Calculated properties

Within GFN1-xTB (tight binding), ordered Sn0.125Si0.875C (R3m, No. 160) is found to have a mean electron mass of 0.82 electron masses.
Within r²SCAN, NaCuF2 (R-3m, No. 166) is found to have a mean electron mass of 1.16 electron masses.
Within GGA-PBEsol, BaSrCa4P4 (C2/m, No. 12) (remark: doubtful) is found to have a mean electron mass of 0.63 electron masses.
Tl2SnPbTe3 (Cm, No. 8) was studied in r²SCAN, where its mean electron mass equals 0.17 electron masses.
Within r²SCAN, Cs2SiClBr5 (I4mm, No. 107) is found to have a mean electron mass of 0.53 electron masses.
SrGe2Se3 (P-3m1, No. 164) was studied in MS-B86bl, where its mean electron mass equals 0.20 electron masses.
Within HISS, bismuth orthoniobate (Cmc2_1, No. 36) (remark: doubtful) is found to have a mean electron mass of 0.94 electron masses.
Al6P2As3Sb (P-4m2, No. 115) was studied in AK13 (remark: doubtful), where its mean electron mass equals 0.48 electron masses.
Within r2SCAN+D3(BJ), Sc2SSe2 (R-3m) is found to have a mean electron mass of 0.58 electron masses.
caesium tantalate (Cmmm, No. 65) was studied in r²SCAN, where its mean electron mass equals 0.49 electron masses.
K2GaF5 (P4/mmm) was studied in SG4, where its mean electron mass equals 0.63 electron masses.
Within GGA-PBEsol, Mg2ZrO4 (Imma, No. 74) is found to have a mean electron mass of 1.13 electron masses.
Li2BaSrSb2 (P-3m1, No. 164) was studied in HSEsol+SOC, where its mean electron mass equals 0.36 electron masses.
CaB2ZrS3O3 (P1, No. 1) was studied in r2SCAN+D3(BJ), where its mean electron mass equals 1.71 electron masses.
Within HSE, Cs2AgRhCl6 (P-3m1, No. 164) is found to have a mean electron mass of 1.52 electron masses.
Within LDA, Mg4ZnTe5 (R3m) is found to have a mean electron mass of 0.14 electron masses.